Crystal  Symmetry  System  Functional  Result
Ag2SiTe4Zn  I-42m, #121  -  HSE06  calculated VBM–CBM gap 0.96 eV
MoN3Y  C2/c, #15  -  r2SCAN  largest principal value of the r2SCAN BTE lattice thermal conductivity tensor at 300 K 8.63 W/m-K
CdZn2Te3  Imm2  temperature: 900, bands: hse06, carriers: holes, doping: 19  strained cells' stresses (r²SCAN+rVV10)  longitudinal elastic stiffness given to AMSET 76 GPa
As12Sn3Sr14  R3, #146  -  Boltzmann equation in r²SCAN+rVV10  coherence fraction κC/(κP + κC) at 300 K from r2SCAN BTE calculations 23.46 %; ratio of largest to smallest principal lattice thermal conductivity at 300 K from the phonon Boltzmann equation at the r²SCAN level 1.06; r2SCAN BTE phonon thermal conductivity κph in the direction of poorest heat conduction at 300 K 0.96 W/m-K; average relative linewidth ⟨Γ/ω⟩ at 300 K from the r2SCAN phonon Boltzmann equation 1.95 %; mean phonon thermal conductivity κph at 300 K calculated using r2SCAN with van der Waals corrections 1 W/m-K